| Formula | Space group | System | Theory | Remark | Energy of substitution [eV] |
|---|---|---|---|---|---|
| InGa<sub>2</sub>TeSe<sub>2</sub> | P1 | P on the Se site (P<sub>Se</sub>) (site 4 of 4), 1/12 substitution | rVV10 | - | 1.09 |
| Mg2Si | Fm-3m | Ca substituting for Mg, 1 in 16 | DFT-PBEsol | - | -0.28 |
| ordered ZnSe<sub>0.75</sub>Te<sub>0.25</sub> | Pmm2 | Cl on the Te site (Cl<sub>Te</sub>), 1/4 substitution | rVV10 | - | -0.26 |
| Ta<sub>4</sub>CuGa | I422 | Mn on the Cu site (Mn<sub>Cu</sub>), 1/4 substitution | r2SCAN-L | doubtful: it includes the strain energy of another functional's geometry | 0.01 |
| SrB<sub>2</sub>S<sub>4</sub> | P2/m | Te on the S site (Te<sub>S</sub>) (site 2 of 2), 1/16 substitution | DFT-HSE06 | - | 1.63 |
| ScTe | P6<sub>3</sub>/mmc | N on the Te site (N<sub>Te</sub>) (site 2 of 2), 1/16 substitution | DFT-PBEsol | doubtful | 0.89 |
| AgGaTe2 | I-42d | Al substituting for Ag, 1 in 8 | DFT-PBEsol | doubtful | 1.05 |
| AuIn2 | Fm-3m | Si substituting for Au, 1 in 8 | PET-OMat-S (machine-learned potential) | - | 1.45 |
| Zn<sub>2</sub>Si<sub>2</sub>As<sub>3</sub>Sb | C2 | Sn on the Sb site (Sn<sub>Sb</sub>), 1/4 substitution | DFT-r2SCAN | - | 1.01 |
| TiAu<sub>4</sub> | C2/m | Sn on the Au site (Sn<sub>Au</sub>), 1/24 substitution | DFT-r2SCAN | - | 1.30 |
| KInBr<sub>3</sub> | P-3 | Ca on the K site (Ca<sub>K</sub>) (9-fold site), 1/8 substitution | DFT-r2SCAN | - | -0.09 |
| Nb<sub>2</sub>Pd<sub>9</sub>Bi | P4/mmm | W on the Nb site (W<sub>Nb</sub>), 1/4 substitution | DFT-HSE06 | - | 2.35 |